DFT results

Sn4PtY2 (No. 38) by r2SCAN => bulk resistivity times mean free path along the axis where the product is largest 50.4 ×10⁻¹⁶ Ω m²
Ga4PdCa (No. 51) by r2SCAN => bulk resistivity times mean free path along the axis where the product is largest 18.7 ×10⁻¹⁶ Ω m²
ordered W0.5Mo0.5 (No. 8) by r2SCAN => bulk resistivity times mean free path along the axis where the product is largest 8.31 ×10⁻¹⁶ Ω m²
GaPdSc2 (No. 51) by r2SCAN => bulk resistivity times mean free path along the axis where the product is largest 41.0 ×10⁻¹⁶ Ω m²
U2SeS (R-3m) by r2SCAN => bulk resistivity times mean free path along the axis where the product is largest 71.5 ×10⁻¹⁶ Ω m²
GaPt15Mn4 (No. 123) by r2SCAN => bulk resistivity times mean free path along the axis where the product is largest 12.4 ×10⁻¹⁶ Ω m², spin polarization P of the electric current 20 %
RuTa3N (No. 63) by r2SCAN => bulk resistivity times mean free path along the axis where the product is largest 20.1 ×10⁻¹⁶ Ω m²
GaZn2Pt (No. 194) by r2SCAN => bulk resistivity times mean free path along the axis where the product is largest 26.3 ×10⁻¹⁶ Ω m²
InAg2PtSc4 (No. 166) by r2SCAN => bulk resistivity times mean free path along the axis where the product is largest 17.5 ×10⁻¹⁶ Ω m²
hcp Pb (No. 194) by r2SCAN => bulk resistivity times mean free path along the axis where the product is largest 9.14 ×10⁻¹⁶ Ω m²
ZrSc2N (No. 71) by r2SCAN => bulk resistivity times mean free path along the axis where the product is largest 23.0 ×10⁻¹⁶ Ω m²
Co2CaSiC (No. 63) by r2SCAN => bulk resistivity times mean free path along the axis where the product is largest 18.5 ×10⁻¹⁶ Ω m²
PtPd14Mg (No. 123) by r2SCAN => bulk resistivity times mean free path along the axis where the product is largest 9.55 ×10⁻¹⁶ Ω m², spin polarization P of the electric current 0.0 %
VNi2P2 (P-3m1) by r2SCAN => bulk resistivity times mean free path along the axis where the product is largest 13.6 ×10⁻¹⁶ Ω m²
Zn6Cu6Sr (No. 71) by r2SCAN => bulk resistivity times mean free path along the axis where the product is largest 14.6 ×10⁻¹⁶ Ω m²
double perovskite ReNiSr2O6 by r2SCAN+U => bulk resistivity times mean free path along the axis where the product is largest 52.8 ×10⁻¹⁶ Ω m², spin polarization P of the electric current 100 %